{"compound": "NiSi2", "system": "close-packed B-type step (triangular microfacet) on the (111) surface, fluorite structure, unreconstructed, terrace ending in a whole Si-Ni-Si layer, one layer high, from the vicinal (110) surface with terraces 4.4 Å wide, third lowest-energy edge termination in PBEsol at midway chemical potentials, whose least coordinated atom is Si with 3 neighbours, with 1 more Si atom per period than the crystal and its terraces would have", "method": "r2SCAN+rVV10 on rescaled PBEsol geometries", "remark": "such dipoles came out smaller than the few measured ones", "step-induced dipole moment μ per edge repeat (μ > 0 lowers the work function) [D]": -0.202}
{"compound": "Mo", "space_group": "No. 229", "system": "[0-11]-oriented step edge, as found on vicinal surfaces inclined toward (100), on the (211) face, obtained from the unreconstructed stepped (12 5 5) surface with single-layer steps and 15.3 Å terraces", "method": "RPBE on rescaled PBEsol geometries", "remark": "such dipoles came out smaller than the few measured ones", "step-induced dipole moment μ per edge repeat (μ > 0 lowers the work function) [D]": 0.152}
{"compound": "RuAl", "space_group": "No. 221", "system": "step running along the [001] direction on the (110) facet, stepped (430) surface, terraces 14.7 Å across, non-reconstructed one-layer step, edge termination of second-lowest PBEsol formation energy with chemical potentials halfway between their limits, most undercoordinated atom Ru (8 neighbors), depleted in Al by 0.5 atoms per repeat length relative to bulk and terraces", "method": "RPBE on rescaled PBEsol geometries", "remark": "such dipoles came out smaller than the few measured ones", "step-induced dipole moment μ per edge repeat (μ > 0 lowers the work function) [D]": 0.167}
{"compound": "MoSi2", "system": "step running along the [1-11] direction on the (110) facet, C11b structure, unreconstructed, one layer high, from the vicinal (4 3 -1) surface with terraces 13.7 Å wide, third lowest-energy edge termination in PBEsol at midway chemical potentials, whose least coordinated atom is Mo with 5 neighbours, with 1 fewer Si atom per period than the crystal and its terraces would have", "method": "r2SCAN+rVV10 on rescaled PBEsol geometries", "remark": "such dipoles came out smaller than the few measured ones", "step-induced dipole moment μ per edge repeat (μ > 0 lowers the work function) [D]": 0.430}
{"compound": "WSi2", "system": "step along [1-10] on the (110) surface, C11b structure, unreconstructed, one layer high, from the vicinal (1 1 -1) surface with terraces 7.8 Å wide, second lowest-energy edge termination in PBEsol at midway chemical potentials, whose least coordinated atom is Si with 5 neighbours, stoichiometric", "method": "DFT (PBEsol)", "remark": "such dipoles came out smaller than the few measured ones", "step-induced dipole moment μ per edge repeat (μ > 0 lowers the work function) [D]": -0.231}
{"compound": "Ir", "space_group": "No. 225", "system": "close-packed B-type step (triangular microfacet) on the (111) surface, obtained from the unreconstructed stepped (221) surface with single-layer steps and 7.8 Å terraces", "method": "DFT (PBEsol)", "remark": "such dipoles came out smaller than the few measured ones", "step-induced dipole moment μ per edge repeat (μ > 0 lowers the work function) [D]": 0.210}
{"compound": "Ru", "space_group": "P63/mmc", "system": "step along [-12-10] (that of faces tilted towards (0001)) on the (10-11) surface, unreconstructed, terrace ending in a close pair of planes, one layer high, from the vicinal (20-23) surface with terraces 10.8 Å wide, second lowest-energy edge termination in PBEsol, whose least coordinated atom is Ru with 7 neighbours", "method": "LDA on rescaled PBEsol geometries", "remark": "such dipoles came out smaller than the few measured ones", "step-induced dipole moment μ per edge repeat (μ > 0 lowers the work function) [D]": 0.183}
{"compound": "Cu", "space_group": "Fm-3m", "system": "step along [1-12] on the (110) surface, unreconstructed, one layer high, from the vicinal (7 5 -1) surface with terraces 6.2 Å wide", "method": "DFT (PBEsol)", "remark": "rough, as it depends on the slab's thickness; such dipoles came out smaller than the few measured ones", "step-induced dipole moment μ per edge repeat (μ > 0 lowers the work function) [D]": 0.025}
{"compound": "NiAl", "space_group": "No. 221", "system": "[011]-oriented step edge on the aluminum-terminated (100) face, unreconstructed one-layer steps separated by 6.1 Å terraces on vicinal (3 -1 1), minimum-energy edge termination in PBEsol with chemical potentials halfway between their limits, edge atom with fewest neighbors is Al with 7, 1 fewer Al per repeat length than bulk and terraces account for", "method": "LDA on rescaled PBEsol geometries", "remark": "such dipoles came out smaller than the few measured ones", "step-induced dipole moment μ per edge repeat (μ > 0 lowers the work function) [D]": -0.216}
{"compound": "Rh", "space_group": "Fm-3m", "system": "A step (close-packed, with a square microfacet) on the (111) surface, unreconstructed, one layer high, from the vicinal (223) surface with terraces 10.8 Å wide", "method": "LDA on rescaled PBEsol geometries", "remark": "such dipoles came out smaller than the few measured ones", "step-induced dipole moment μ per edge repeat (μ > 0 lowers the work function) [D]": 0.145}
{"compound": "Al", "space_group": "No. 225", "system": "open step edge parallel to [11-2] between (111) terraces, obtained from the unreconstructed stepped (354) surface with single-layer steps and 11.4 Å terraces", "method": "DFT (PBEsol)", "remark": "rough, as it depends on the slab's thickness; such dipoles came out smaller than the few measured ones", "step-induced dipole moment μ per edge repeat (μ > 0 lowers the work function) [D]": -0.104}
{"compound": "Al3Sc", "system": "densely packed, square-faceted A step on the (111) facet, L12 structure, unreconstructed, one layer high, from the vicinal (223) surface with terraces 11.6 Å wide, second lowest-energy edge termination in PBEsol at midway chemical potentials, whose least coordinated atom is Al with 7 neighbours, with 0.33 fewer Sc atoms per period than the crystal and its terraces would have", "method": "LDA on rescaled PBEsol geometries", "remark": "such dipoles came out smaller than the few measured ones", "step-induced dipole moment μ per edge repeat (μ > 0 lowers the work function) [D]": 0.321}
{"compound": "CoSi2", "system": "close-packed B-type step (triangular microfacet) on the (111) surface, fluorite phase, monolayer step from vicinal (331), unreconstructed 7.6 Å terraces topped by an intact Si-Co-Si triple layer, edge termination ranked second in stability by PBEsol at the middle of the chemical potential range, its most undercoordinated atom Si with 4 neighbors, 1 extra Si per repeat unit beyond bulk and terraces", "method": "RPBE on rescaled PBEsol geometries", "remark": "rough, as it depends on the slab's thickness; such dipoles came out smaller than the few measured ones", "step-induced dipole moment μ per edge repeat (μ > 0 lowers the work function) [D]": -0.078}
{"compound": "Co", "space_group": "No. 194", "system": "open step edge parallel to [1-100] between (0001) terraces, vicinal (1 1 -2 10), 6.1 Å terraces, step height 1 ML, no reconstruction, avg. of 2 alternating steps", "method": "r2SCAN+rVV10 on rescaled PBEsol geometries", "remark": "such dipoles came out smaller than the few measured ones", "step-induced dipole moment μ per edge repeat (μ > 0 lowers the work function) [D]": 0.380}
{"compound": "TiN", "space_group": "No. 225", "system": "close-packed B-type step (triangular microfacet) on the N-terminated (111) surface, vicinal (553), terrace width = 11.2 Å, step height = 1 layer, unreconstructed, minimum-energy edge termination (PBEsol, midpoint μ), CN_min = 3 (N), N deficit vs bulk + terraces = 0.67 atoms/period", "method": "RPBE on rescaled PBEsol geometries", "remark": "such dipoles came out smaller than the few measured ones", "step-induced dipole moment μ per edge repeat (μ > 0 lowers the work function) [D]": 1.583}